DFT results

[MVS] ScAuZnIn intermetallic (space group F-43m) (remark: doubtful): density of states within about 0.2 eV of the Fermi level = 0.316 states/eV per atom, mean Fermi velocity = 7.816 10⁵ m/s
[SG4] Ag2Cu3In intermetallic (space group P3m1), neutral V(Cu) (site 1 of 6), 48-atom cell, from the pure elements (remark: doubtful: it includes the strain energy of another functional's geometry): formation energy = 0.77 eV
[MACE-MPA-0 (machine-learned potential)] Sc5InGaN7 (space group R3m): shear modulus (Hill average) = 125.7 GPa, Young's modulus (Hill average) = 309.0 GPa, elastic constant C11 = 382.3 GPa, elastic constant C12 = 109.8 GPa, elastic constant C13 = 85.79 GPa, elastic constant C33 = 383.7 GPa
[AM05] Ba3Se3SrTe (space group Pmmm) (remark: doubtful: it includes the strain energy of another functional's geometry): energy of mixing from Ba4Se3Te and Sr4Se3Te in the Pmmm structure = 14.15 meV/atom
[hybrid DFT (HSE06)] FeAg2ZnO4 (space group P2/m), neutral Fe-on-Ag antisite (site 2 of 2), 32-atom cell, from the pure elements (remark: doubtful: it includes the strain energy of another functional's geometry): formation energy = -2.15 eV
[hybrid DFT (HSE06)] Nb4V2CN5 (space group P3m1), As substituting for N (site 4 of 5), 1 in 20: density of states within about 0.4 eV of the Fermi level = 0.256 states/eV per atom
[OFR2] Sr2Pt4Zn3In intermetallic (space group P-4m2), neutral V(Sr), 30-atom cell: density of states within about 0.4 eV of the Fermi level = 0.325 states/eV per atom
[SevenNet-0 (machine-learned potential)] BaSrPt intermetallic (space group P3m1), (11-20) surface plane, 4.4 Å film: surface energy = 0.33 J/m2
[r²SCAN+SOC] RhCu2Al3 intermetallic (space group P4/mmm), Si(Al) (next to 6 Al, 4 Cu and 4 Rh), 1 in 12: substitution energy = 1.09 eV
[DFT-PBEsol] LaCu3Ge2 (space group P63/mmc): lowest optical phonon at the zone centre (negative if imaginary) = 47.35 cm⁻¹
[hybrid DFT (HSE06)] titanium phosphide (Ti4P3) (space group I-43d), S(P), 1 in 12: density of states within about 0.4 eV of the Fermi level = 0.528 states/eV per atom
[PET-MAD-S 1.6 (machine-learned potential)] Y2P2TeSe (space group P-1): volume = 23.1 Å³/atom
[PET-OMat-S (machine-learned potential)] yttrium scandium aluminum nitride (Y3Sc2AlN6) (space group C2/m): volume = 12.7 Å³/atom
[DFT-PBEsol] strontium zinc sulfide (Sr2ZnS3) (space group Pnma), Bi(Zn), 1 in 8: substitution energy = 3.45 eV
[DFT (r2SCAN)] AgIn3 intermetallic (space group Pm-3m), neutral Ag(In) (8-fold site), 24-atom cell (remark: doubtful): density of states within about 0.4 eV of the Fermi level = 0.388 states/eV per atom
[hybrid DFT (HSE06)] magnesium iridium silicide (Mg2IrSi2) (space group P4/mbm), neutral V(Ir), 40-atom cell, from the pure elements (remark: doubtful: it includes the strain energy of another functional's geometry): formation energy = 4.67 eV